Calculated properties

La2C (Fd-3m) | r2SCAN | average QTAIM atomic volume of La: 30.8 Å³ | average QTAIM atomic volume of C: 19.6 Å³
CsZn2CrBr8 (R-3) | r2SCAN+U+rVV10 | average QTAIM atomic volume of Cs: 38.2 Å³ | average QTAIM atomic volume of Zn: 13.8 Å³ | average QTAIM atomic volume of Cr: 10.3 Å³ | average QTAIM atomic volume of Br: 34.2 Å³